ordered Mo$_{0.5}$W$_{0.5}$Se$_{2}$, $\mathrm{Cr_{W}}$ defect in a sheet, 25% Cr / DFT-PBEsol (remark: doubtful) / ionisation energy 5.26 eV
(100)-oriented ordered InP$_{0.8}$As$_{0.2}$ surface [Imm2], 6.4 Å film / DFT-PBE / ionisation energy 5.15 eV
(010)-oriented SiO$_{2}$ surface [Pna2$_{1}$], 10.6 Å film / HSE06@PBE / ionisation energy 9.42 eV; vs experiment: SiO2 (amorphous): ionisation energy 9.4 eV
BiSbTe$_{3}$ [R3m], sheet, 2 layers / PBE+D3(BJ) (remark: doubtful) / ionisation energy 4.78 eV